Calculated properties

Formula  Symmetry  Case  Theory  Remark  Result
Ru2Al3  I4/mmm  scandium diffusing by the vacancy mechanism, Al sublattice, paired with V_Al, rich limits at the elemental references or the onset of spontaneous vacancy formation, other compounds not considered  optB86b-vdW on r2SCAN geometries  the same calculation in r2SCAN missed its lab check; an upper bound; diffusion in real samples may be far faster  Q with thermal equilibrium vacancies (Ru-rich limit) 2.94 eV; Q with thermal equilibrium vacancies (Al-rich limit) 4.06 eV
Mo3Si  Pm-3n  rhenium diffusing by the vacancy mechanism, Mo sublattice, paired with V_Mo, rich limits at the elemental references or the onset of spontaneous vacancy formation, other compounds not considered  RPBE on r2SCAN geometries  the same calculation in r2SCAN missed its lab check; diffusion in real samples may be far faster  Q with thermal equilibrium vacancies (Mo-rich limit) 4.69 eV; Q with thermal equilibrium vacancies (Si-rich limit) 4.28 eV
NbC  Fm-3m  vanadium diffusing by the vacancy mechanism, Nb sublattice, paired with V_Nb, rich limits at the elemental references or the onset of spontaneous vacancy formation, other compounds not considered  DFT-r2SCAN  this method missed its lab check; diffusion in real samples may be far faster  Q with thermal equilibrium vacancies (Nb-rich limit) 7.53 eV; Q with thermal equilibrium vacancies (C-rich limit) 7.47 eV
Pd2Si  P-62m  antimony diffusing by the vacancy mechanism, Pd sublattice, paired with V_Pd, rich limits at the elemental references or the onset of spontaneous vacancy formation, other compounds not considered  PBEsol on r2SCAN geometries  the same calculation in r2SCAN missed its lab check; the whole cell distorts, so it may depend on the cell's size; an upper bound; diffusion in real samples may be far faster  Q with thermal equilibrium vacancies (Pd-rich limit) 2.63 eV; Q with thermal equilibrium vacancies (Si-rich limit) 1.49 eV